First-principles data

the reaction Al(CH2CHCH2)I* → AlI* + CH2CHCH2* on Al-terminated NiAl(100)
functional: rev-vdW-DF2
remark: this method puts whole depositions too far uphill
reaction energy at infinite separation of the adsorbed species: -0.70 eV

RuCp2 adsorbed on GaN(0001), with three F for every four top Ga atoms, coverage 0.95 per nm², intact
functional: rev-vdW-DF2//r2SCAN+rVV10
remark: not checked against measurements; the slab has an unscreened polarization field; a bond of the surface opens
binding energy to the surface (negative if bound): -1.30 eV

α-cristobalite SiO2(101) with 4.9 single silanols per nm², reaction O-BF2* + H2O → O-BF(OH)* + HF (co-reactant's ligand exchange; following O-H* + BF3 → O-BF2* + HF; the grafted B is bonded to one O of the surface), 1.63 nm² cell
functional: transition-state theory on rev-vdW-DF2//r2SCAN+rVV10
remark: r2SCAN+rVV10 missed its lab check on barriers; the products lie above the transition state
log10 reaction rate (s⁻¹ per free site, from the gas, 1 Torr, 100 °C): 2.3
log10 reaction rate (s⁻¹ per free site, from the gas, 1 Torr, 200 °C): 1.9
log10 reaction rate (s⁻¹ per free site, from the gas, 1 Torr, 300 °C): 1.6
log10 reaction rate (s⁻¹ per free site, from the gas, 1 Torr, 400 °C): 1.4
log10 of the rate constant (s⁻¹) for reaction from the adsorbed state at 100 °C: 4.0
log10 of the rate constant (s⁻¹) for reaction from the adsorbed state at 200 °C: 5.8

4H-SiC (space group P63mc), S on C's site next to a vacancy of Si, 4H polytype, charge +1, spin 3/2, on the hexagonal site of Si and the quasi-cubic site of C, about Cs symmetry, nucleus: Si with 4 C at 1.84 to 1.89 Å, 1.84 Å from the atom with the most spin, mean of 4 alike
functional: r2SCAN on HSE06 geometries
remark: a state with opposed spins is lower; the ground state is unsure
net spin within the atom's Voronoi cell: 0.006 electrons

reaction HI* + O* → OH* + I* on Al-terminated D023-ZrAl3(110)
functional: RPBE//rev-vdW-DF2
remark: no saddle was found on the path
proposed-path barrier height with the reactants adsorbed far apart as the zero of energy: 0.02 eV

lone Ru adatom on stepped Ag(111) at the B step (triangular microfacet)
functional: transition-state theory on PBEsol with r2SCAN+rVV10's prefactor
remark: the same calculation in r2SCAN+rVV10 missed its lab check on barriers; the adatom is metastable, as it's lower once it enters or rearranges the surface
Γ_hop per path for step descent at 25 °C: 0.051 s⁻¹
Γ_hop per path for step descent at 100 °C: 27 s⁻¹
Γ_hop per path for step descent at 250 °C: 34000 s⁻¹
Γ_hop per path for step descent at 400 °C: 1.8e+06 s⁻¹

wurtzite AlN (space group P63mc), Tc on Al's site, charge -1, spin 5/2, about C3v symmetry, nucleus: N with 4 Al at 1.89 to 1.90 Å, 3.16 Å from the atom with the most spin
functional: r2SCAN on HSE06 geometries
¹⁴N NQCC: -0.04 MHz
net spin within the atom's Voronoi cell: 0.033 electrons

Mo(C6H6)(CO)3 on H/Mo(110) at an H precoverage of 11.4 atoms/nm², 1.75 nm² cell
functional: rev-vdW-DF2
nearest-neighbor distance from adsorbate Mo to surface Mo: 2.83 Å
d(C_ads–Mo_surf), shortest: 2.18 Å
d(O_ads–Mo_surf), shortest: 2.13 Å
longest Mo–C bond in the adsorbed species: 2.38 Å
r_max(C–C), adsorbate-internal bonds: 1.43 Å
longest C–O bond in the adsorbed species: 1.36 Å

pristine Ir(111) slab, band of the umbrella of CH3 bonded to N (mixed with the antisymmetric deformation of CH3 bonded to N; 3 modes per cell) at the reacting site before the step NMe2* + H* → HNMe2 (earlier: HNMe2 dissociates at a bond to H), 1.0 nm² cell
functional: rev-vdW-DF2
remark: not checked against measurements
surface-normal component of the infrared intensity per cell: 1.7 km/mol

monoclinic HfO2(010) between W(110) electrodes, O atom (bonded to 4 Hf at 2.15 to 2.74 Å; 2.0 Å from the defect's centre; 3.9 Å into the monoclinic HfO2(010) from the electrode's outer plane) at an O vacancy (4.4 Å into the monoclinic HfO2(010) from the electrode's outer plane) in a stack
functional: LAK ΔSCF on r2SCAN geometries
remark: atoms' shifts narrowly missed their lab check; one small model of the interface; a lower structure may be missing
ΔE_B(O 1s) relative to the same atom in the defect-free system: 0.36 eV

reaction Al(CH3)3* → Al(CH3)2* + CH3* on Ru(10-15) precovered with 2.4 Me-amd per nm², 1.69 nm² cell, Me-amd: N,N'-dimethylacetamidinate
functional: rev-vdW-DF2
remark: this method missed its lab check on clean surfaces' barriers; the barrier may be far too high, as the path may not begin at the reactant's lowest pose; any barrier to entering the layer is left out
transition-state energy relative to the gas-phase reactant: -1.52 eV

an O vacancy with added NH near the interface of monoclinic HfO2(001) on amorphous SiO2, 2.0 Å into the amorphous SiO2 from interface 1
functional: r2SCAN meta-GGA
remark: one site in one model; not checked against measurements
passivation reaction energy (negative if exothermic) exchanging atoms with N2 molecules and H2 molecules (Fermi level at mid-gap of monoclinic HfO2): -1.00 eV
passivation reaction energy (negative if exothermic) from NH3, releasing H2 (Fermi level at mid-gap of monoclinic HfO2): -0.01 eV

gas-phase dissociative ionization e⁻ + NbCl5(OMe2) → NbCl5⁺ + Me2O + 2 e⁻
functional: B2GP-PLYP-D3(BJ)//ωB97X-D3(BJ)
remark: not checked against measurements
E_th (thermochemical, 0 K): 10.98 eV

monoclinic ZrO2 (space group P21/c), Mn-on-Zr substitution, charge -1, spin 2, about C1 symmetry, nucleus: Zr with 7 O at 2.06 to 2.31 Å, 3.3 Å from the atom with the most spin
functional: HSE06 hybrid DFT
remark: hardly checked against measurements for such a metal; the isotropic part is numerically unsure by about 3 MHz; the isotropic part lacks core polarization
a_iso(⁹¹Zr): -1.81 MHz

Ge, Al interstitial defect, charge +1
functional: HSE06 (partly with r2SCAN force constants) + T-matrix
remark: not checked against measurements; from a small supercell, whose images affect the defect strongly
lowest resonant phonon-scattering frequency, sharp or broad, from the scattering phase shifts: 4.3 THz

the reaction CCCHC(O)CO* → CCCHC(C)O* + O* on Rh(100)
functional: rev-vdW-DF2
remark: not checked against measurements
reaction energy at infinite separation of the adsorbed species: 0.09 eV